Simulation summary

Within PBEsol, Pt4S4SeTe3 (R3m) is found to have an average electron effective mass of 0.35 m₀.
Mg2ZnO3 (Immm) (+4.5% biaxial strain in the (001) plane, other dimensions held) was studied in PBEsol, where its average electron effective mass equals 0.26 m₀.
Within PBE, rhombohedral HfLi8O6 (R-3) (remark: doubtful) is found to have an average electron effective mass of 1.53 m₀.
Within LDA (VWN), TiSiC2 (R3m) (remark: doubtful) is found to have an average electron effective mass of 0.79 m₀.
A sheet of WMoS4 (-1% uniaxial strain in its plane, at right angles to a shortest lattice vector) was studied in PBEsol (remark: doubtful), where its average electron effective mass equals 0.46 m₀.
Within rev-vdW-DF2, WMo3Te8 (P-6m2) is found to have an average electron effective mass of 0.49 m₀.
Within GLLB-SC, tetragonal AlO6Pb2Ta (P4/mmm) (-1% biaxial strain in the (001) plane) (remark: doubtful) is found to have an average electron effective mass of 0.54 m₀.
Within PBE+D3, monoclinic MgO4Zn3 (Pm) (+4.5% shear strain between [100] and [001]) is found to have an average electron effective mass of 0.21 m₀.